Simulation summary

We ran r2SCAN+SOC on a vanadium dopant on a Mo site in A15 Mo3Pt (Pm-3n, No. 223) (sublattice concentration 1/24) (remark: doubtful: it includes the strain energy of another functional's geometry) and found that its substitution energy is -0.53 eV.

We ran PET-OMat-S (machine-learned potential) on a Zn dopant on an Al site (site 1 of 3) in Al5 W1 (P6_322, No. 182) (sublattice concentration 1/40) and found that its substitution energy is 0.60 eV.

We ran r2SCAN+D3(BJ) on a Cd dopant on a Se site (site 1 of 2) in beta-SeO2 (sublattice concentration 1/16) and found that its substitution energy is 0.12 eV.

We ran HSE06 on a F dopant on a C site in C2 Ga1 Ge1 Hf4 (P-6m2, No. 187) (sublattice concentration 1/8) and found that its substitution energy is 0.32 eV.

When a Ru dopant on a Rh site (site 2 of 2) in P2 Rh2 Sr1 (P3_221, No. 154) (sublattice concentration 1/12) is calculated with LDA (remark: doubtful: it includes the strain energy of another functional's geometry), the substitution energy is 0.50 eV.

When Mo substituting for Ti (site 3 of 3) in MgTi5N6 (C2/m) (1 in 15) is calculated with HSE06 (remark: doubtful: it includes the strain energy of another functional's geometry), the substitution energy is 2.95 eV.

When a Bi dopant on a Sn site in Sn2 Sr1 (P-3m1, No. 164) (sublattice concentration 1/18) is calculated with BLYP (remark: doubtful: it includes the strain energy of another functional's geometry), the substitution energy is 0.43 eV.

We ran PBEsol on a Co dopant on a Rh site (site 1 of 2) in Al16 Rh7 Ti6 (Fm-3m, No. 225) (sublattice concentration 1/7) and found that its substitution energy is 0.94 eV.

When a Li dopant on an In site in A15 Nb3In (sublattice concentration 1/8) is calculated with PET-OMat-S (machine-learned potential), the substitution energy is 1.38 eV.

We ran MS0 on a Re dopant on a W site (site 5 of 5) in Cu1 Ir5 Mo1 W5 (Pm, No. 6) (sublattice concentration 1/10) (remark: doubtful: it includes the strain energy of another functional's geometry) and found that its substitution energy is -0.06 eV.

We ran r2SCAN on a Mo dopant on a Hf site in Hf3 N8 Sc4 Ta1 (R-3m, No. 166) (sublattice concentration 1/6) (remark: doubtful) and found that its substitution energy is 2.93 eV.

When Li substituting for Pd (14-fold site) in Mg2Pd5P2 (P4/mmm) (1 in 20) is calculated with HSE06, the substitution energy is 0.49 eV.

When C substituting for N in V3AsN (Cmcm) (1 in 6) is calculated with HSE06, the substitution energy is 0.83 eV.

We ran PBEsol on a Cl dopant on a S site in ordered Mg0.25Zn0.75S (I-42m, No. 121) (sublattice concentration 1/16) (remark: doubtful) and found that its substitution energy is 1.57 eV.

When a B dopant on a Zn site in Pb1 S4 Zn3 (P-43m, No. 215) (sublattice concentration 1/12) is calculated with HSE06 (remark: doubtful: it includes the strain energy of another functional's geometry), the substitution energy is 3.50 eV.

When an Al dopant on an In site (site 2 of 3) in As1 B3 In3 P5 (P3m1, No. 156) (sublattice concentration 1/9) is calculated with r2SCAN+SOC, the substitution energy is -1.41 eV.

We ran PBEsol on a Si dopant on a vanadium site in B2 VRu (Pm-3m, No. 221) (sublattice concentration 1/16) and found that its substitution energy is -1.92 eV.

When a Lu dopant on a Ba site (10-fold site) in Ba1 Ir1 O3 (C2/c, No. 15) (sublattice concentration 1/6) is calculated with r2SCAN (remark: doubtful: it includes the strain energy of another functional's geometry), the substitution energy is -0.98 eV.

We ran PET-OMat-S (machine-learned potential) on a Ca dopant on a Ru site in O2 Ru1 (P4_2/mnm, No. 136) (sublattice concentration 1/8) and found that its substitution energy is -2.93 eV.

We ran MACE-MPA-0 (machine-learned potential) on a Cr dopant on a Mo site in Al4 Cu1 Mo1 (P4/mmm, No. 123) (sublattice concentration 1/4) and found that its substitution energy is 0.42 eV.

We ran MACE-MPA-0 (machine-learned potential) on a B dopant on a Ga site (site 6 of 6) in ordered In0.25Ga0.75P0.875As0.125 (R3m, No. 160) (sublattice concentration 1/18) and found that its substitution energy is 1.90 eV.

When Li substituting for Ag in Ti2Ag (I4/mmm) (1 in 9) is calculated with HSE06, the substitution energy is 0.41 eV.

When an As dopant on a Te site (site 1 of 4) in ordered In0.25Al0.75Te (P6_3mc, No. 186) (sublattice concentration 1/24) is calculated with SevenNet-l3i5+D3(BJ) (machine-learned potential), the substitution energy is 0.49 eV.

When a Hf dopant on a Ti site (next to 2 As, 3 Ga and 10 Ti) in As3 Ga3 Ti10 (P-62m, No. 189) (sublattice concentration 1/20) is calculated with SevenNet-l3i5 (machine-learned potential), the substitution energy is 0.07 eV.